Computed values

Au2IrZn5 (I4/mmm), (100) slab, 8.0 Å film | MACE-MPA-0 (machine-learned potential) (remark: doubtful: the cells may differ in a second way, such as a distortion that only some of them made, so their differences needn't come from the stated change) | γ_surf 1.01 J m-2
Al3Ni2Pd (P4/mmm), (110) slab, 8.2 Å film | HSE06 (remark: doubtful: it includes the strain energy of another functional's geometry) | γ_surf 1.58 J m-2